Computed values

- m-HfO$_2$(010) with TiN(001) top and bottom electrodes, Hf atom (bonded to 6 O at 2.04 to 2.37 Å and 1 N at 2.63 Å; 2.3 Å from the defect's centre; 2.7 Å into the monoclinic HfO2(010) from the electrode's outer plane) at an O vacancy (2.2 Å into the monoclinic HfO2(010) from the electrode's outer plane) in a stack: LAK ΔSCF on r²SCAN geometries (remark: atoms' shifts narrowly missed their lab check; one small model of the interface; the stack has a lower, rebuilt form; a final state screened by an electron from the metal, up to 1 eV under the poorly screened one; the oxide's binding energies are probably too high) difference of the Hf 4f binding energy from that of gaseous HfF4 (the solid's counted from the Fermi level, and the gas's from the vacuum level) -8.03 eV